{"compound": "CrB-type niobium monoboride", "space_group": "Cmcm", "system": "(010) slab", "method": "RPBE", "remark": "on (010), C next to B and Nb, O to Nb", "activation barrier Ea for CO(ads) dissociation calculated with the RPBE functional [eV]": 0.53, "ETS for CO dissociation in RPBE [eV]": -2.39, "DFT-RPBE energy of side-by-side CO dissociation products [eV]": -2.77}